Computed values

TiSiO4 (F-43m), Al incorporated on the Si sublattice (Al_Si), 1 in every 4 substituted by DFT-PBEsol -> total magnetization of the cell 0.980 Bohr magnetons, largest single-site spin moment (m_max) 0.083 Bohr magnetons
chalcopyrite CuGaS2 (I-42d), Ti substituting for Ga, 10% Ti by DFT-PBEsol -> total magnetization of the cell 1 Bohr magnetons, largest single-site spin moment (m_max) 0.706 Bohr magnetons
InAl7N8 (Pm), neutral N vacancy (site 3 of 8), 32-atom cell by r2SCAN+D3(BJ) (remark: doubtful: the moment doesn't fit the electron count, so bands are partly filled on this k-mesh) -> total magnetization of the cell 0.750 Bohr magnetons, largest single-site spin moment (m_max) 0.032 Bohr magnetons
HgZn3S3Te (Cm), neutral Hg vacancy (V_Hg), cell size N_atoms = 32 by DFT-r2SCAN (remark: doubtful: the moment doesn't fit the electron count, so bands are partly filled on this k-mesh) -> total magnetization of the cell 0.667 Bohr magnetons, largest single-site spin moment (m_max) 0.121 Bohr magnetons
MgCdZnO3 (P63mc), neutral Zn interstitial, 48-atom cell by r2SCAN+D3(BJ) (remark: doubtful) -> total magnetization of the cell 0.192 Bohr magnetons, largest single-site spin moment (m_max) 0.009 Bohr magnetons
Ni2GeO4 (Fd-3m), Se incorporated on the Ni sublattice (Se_Ni), 1 in every 8 substituted by r2SCAN+rVV10 -> total magnetization of the cell 14 Bohr magnetons, largest single-site spin moment (m_max) 1.687 Bohr magnetons
B8 BaO, W incorporated on the Ba sublattice (W_Ba), 1 in every 18 substituted by DFT (LDA) (remark: doubtful: the moment doesn't fit the electron count, so bands are partly filled on this k-mesh) -> total magnetization of the cell 2.25 Bohr magnetons, largest single-site spin moment (m_max) 1.034 Bohr magnetons
YZnPS, As incorporated on the S sublattice (As_S) in a sheet, 1 in every 8 substituted by DFT-r2SCAN -> total magnetization of the cell 1 Bohr magnetons, largest single-site spin moment (m_max) 0.480 Bohr magnetons
Co3PdNi (R3m), Fe incorporated on the Co sublattice (Fe_Co) (next to 9 Co and 3 Ni), 16.7% Fe-doped by DFT-r2SCAN (remark: doubtful: differences from other cells or methods may come from unequal k-meshes, smearings or other settings) -> total magnetization of the cell 14.4 Bohr magnetons
chalcopyrite CuAlTe2, Nb incorporated on the Cu sublattice (Nb_Cu), 1 in every 8 substituted by PBEsol+SOC -> total magnetization of the cell 3.978 Bohr magnetons, largest single-site spin moment (m_max) 1.958 Bohr magnetons, maximum on-site orbital magnetic moment (absolute value) 0.039 Bohr magnetons
ZrVF6 (I4/mmm), neutral Zr-on-vanadium antisite (Zr_V), cell size N_atoms = 32 by DFT-PBEsol -> total magnetization of the cell 1.001 Bohr magnetons, largest single-site spin moment (m_max) 2.516 Bohr magnetons
Cd4HgZnTe6 (R3), Bi substituting for Te (next to 4 Cd), 1 in 12 by DFT (LDA) (remark: doubtful) -> total magnetization of the cell 0.445 Bohr magnetons, largest single-site spin moment (m_max) 0.073 Bohr magnetons
zinc-blende BeS (F-43m), Rh substituting for Be, 1 in 27 by DFT-PBEsol -> total magnetization of the cell 3 Bohr magnetons, largest single-site spin moment (m_max) 1.349 Bohr magnetons
Y2Sc3InN6 (Pm), neutral Y vacancy (V_Y) (site 1 of 2), cell size N_atoms = 24 by optB86b-vdW (remark: doubtful: the moment doesn't fit the electron count, so bands are partly filled on this k-mesh) -> total magnetization of the cell 0.615 Bohr magnetons, largest single-site spin moment (m_max) 0.101 Bohr magnetons
ε-InSe, vanadium incorporated on the Se sublattice (site 1 of 2), 1 in every 16 substituted by r2SCAN+rVV10 -> total magnetization of the cell 5 Bohr magnetons, largest single-site spin moment (m_max) 3.256 Bohr magnetons
InBiO4 (P2/c), Zn incorporated on the In sublattice (Zn_In), 1 in every 4 substituted by DFT (LDA) (remark: doubtful: a missing or small moment may come from starting with too little spin, or none) -> total magnetization of the cell 0.000 Bohr magnetons, largest single-site spin moment (m_max) 0.000 Bohr magnetons
GdTaO4 (P2/c), Bi substituting for Ta, 1 in 4 by PBEsol+SOC (remark: doubtful) -> total magnetization of the cell 27.82 Bohr magnetons, largest single-site spin moment (m_max) 6.742 Bohr magnetons, maximum on-site orbital magnetic moment (absolute value) 0.015 Bohr magnetons
Rb2VF4 (I4/mmm), neutral F vacancy (Vac_F) (next to 2 V), cell size N_atoms = 28 by r2SCAN+rVV10 -> total magnetization of the cell 1 Bohr magnetons, largest single-site spin moment (m_max) 2.493 Bohr magnetons
Mg2MnCl6, O substituting for Cl (next to 1 Mg and 2 Mn) in a sheet, 1 in 18 by PBEsol+SOC -> total magnetization of the cell 14 Bohr magnetons, largest single-site spin moment (m_max) 4.429 Bohr magnetons, maximum on-site orbital magnetic moment (absolute value) 0.003 Bohr magnetons
NaAuI4O12 (P1), W incorporated on the I sublattice (W_I) (site 2 of 4), 1 in every 8 substituted by optB86b-vdW -> total magnetization of the cell 1 Bohr magnetons, largest single-site spin moment (m_max) 0.475 Bohr magnetons
MgInAlO4 (Cm), neutral Al vacancy (V_Al) (4-fold site), cell size N_atoms = 28 by PBEsol+SOC -> total magnetization of the cell 2.998 Bohr magnetons, largest single-site spin moment (m_max) 0.595 Bohr magnetons, maximum on-site orbital magnetic moment (absolute value) 0.002 Bohr magnetons
Ba5Co5O14 (P-3m1), F incorporated on the O sublattice (F_O) (site 1 of 3), 1 in every 14 substituted by WC -> total magnetization of the cell 10 Bohr magnetons, largest single-site spin moment (m_max) 2.649 Bohr magnetons
K6CuSi2O8 (P-1), F incorporated on the O sublattice (F_O) (site 4 of 4), 1 in every 16 substituted by DFT-PBEsol -> total magnetization of the cell 1 Bohr magnetons, largest single-site spin moment (m_max) 0.540 Bohr magnetons
GeS2 (I-42d), Au incorporated on the Ge sublattice (Au_Ge), 1 in every 10 substituted by DFT-r2SCAN -> total magnetization of the cell 0.999 Bohr magnetons, largest single-site spin moment (m_max) 0.117 Bohr magnetons
CoAl2S4 (I41/amd), Hg incorporated on the Al sublattice (Hg_Al), 1 in every 8 substituted by optB88-vdW (remark: not the ground state; doubtful: the moment doesn't fit the electron count, so bands are partly filled on this k-mesh) -> total magnetization of the cell 11.43 Bohr magnetons, largest single-site spin moment (m_max) 2.265 Bohr magnetons
Cs3SbTe3 (R3m), Pb incorporated on the Sb sublattice (Pb_Sb), 1 in every 4 substituted by DFT (LDA) (remark: doubtful: the moment doesn't fit the electron count, so bands are partly filled on this k-mesh) -> total magnetization of the cell 0.834 Bohr magnetons, largest single-site spin moment (m_max) 0.086 Bohr magnetons
YHBrI, neutral Y vacancy in a sheet, 36-atom cell by r2SCAN+rVV10 -> total magnetization of the cell 3 Bohr magnetons
InGaS2 (P63mc), neutral Ga vacancy (V_Ga), cell size N_atoms = 32 by DFT-r2SCAN (remark: doubtful: the moment doesn't fit the electron count, so bands are partly filled on this k-mesh) -> total magnetization of the cell 0.600 Bohr magnetons, largest single-site spin moment (m_max) 0.060 Bohr magnetons
delafossite CuInO2 (R-3m), Ge substituting for O, 1 in 26 by r2SCAN+D3(BJ)-ATM -> total magnetization of the cell 2 Bohr magnetons, largest single-site spin moment (m_max) 0.272 Bohr magnetons
wurtzite CdSe (P63mc), Ti incorporated on the Cd sublattice (Ti_Cd), 25% Ti-doped by DFT-PBEsol -> total magnetization of the cell 1.959 Bohr magnetons, largest single-site spin moment (m_max) 1.463 Bohr magnetons
MgCdZn2O4 (I-4), neutral Mg vacancy, 32-atom cell by r2SCAN+rVV10 -> total magnetization of the cell 2 Bohr magnetons, largest single-site spin moment (m_max) 0.436 Bohr magnetons
Al2TaNbO8 (Cm), Zn incorporated on the Al sublattice (Zn_Al) (site 1 of 2), 1 in every 8 substituted by DFT-PBEsol -> total magnetization of the cell 1 Bohr magnetons, largest single-site spin moment (m_max) 0.247 Bohr magnetons